## wurtzite AlN
the relaxation of a second structure type (r2SCAN+rVV10) results
change in DFT band gap on transformation to the rock-salt structure: 0.66 eV
volume change on transformation to the rock-salt structure: -20.9 %

## Ti<sub>2</sub>TaMo<sub>2</sub> (R-3m, rhombohedral)
r2SCAN+rVV10 results
G: 67 GPa
Young modulus: 180 GPa